* SrAlSi(11-20) in P-6m2, #187, film thickness 6.4 Å: MACE-MPA-0 (machine-learned potential) surface energy per unit area 0.9 J/m²
* RhCu in P-6m2, (11-20) surface, 5.3 Å film: LDA (remark: doubtful: it includes the strain energy of another functional's geometry) surface energy per unit area 2.5 J/m²
* TiRuGe(001) in P4/nmm, #129, film thickness 6.1 Å: MACE-MPA-0 (machine-learned potential) surface energy per unit area 1.2 J/m²
* In2Ga(001) in I4/mmm, #139, film thickness 18.9 Å: PET-OMAD-S (machine-learned potential) surface energy per unit area 0.4 J/m²
* HfTa2C3(001) in I4/mmm, #139, film thickness 6.7 Å: rev-vdW-DF2 surface energy per unit area 2.1 J/m²
* rock-salt HfC in Fm-3m, (110) surface, 4.9 Å film: LDA surface energy per unit area 4.2 J/m² [observed: HfC (phase not stated): mean surface energy = 2.13 J/m² (1723 K, multiphase equilibrium)]
* Ti2AlC MAX phase(11-20) in P63/mmc, #194, film thickness 7.7 Å: r²SCAN (remark: doubtful: it includes the strain energy of another functional's geometry) surface energy per unit area 2.6 J/m²
* L12 Pt3Zn(111) in Pm-3m, #221, film thickness 8.9 Å: PBE (remark: doubtful: it includes the strain energy of another functional's geometry) surface energy per unit area 1.3 J/m²
* In2PSb in R3m, (11-20) surface, 4.4 Å film: SevenNet-0 (machine-learned potential) surface energy per unit area 0.3 J/m²
* hexagonal close-packed Pb(0001), film thickness 8.9 Å: PBEsol surface energy per unit area 0.5 J/m² [observed: Pb (fcc, Fm-3m): mean surface energy = 0.56 J/m²]
* FeYAsS(100) in P4/nmm, #129, film thickness 8.9 Å: PBEsol (remark: doubtful: it includes the strain energy of another functional's geometry) surface energy per unit area 0.7 J/m²
* Ni2Ga3(0001) in P-3m1, #164, film thickness 9.9 Å: PET-OMat-S (machine-learned potential) surface energy per unit area 1.4 J/m²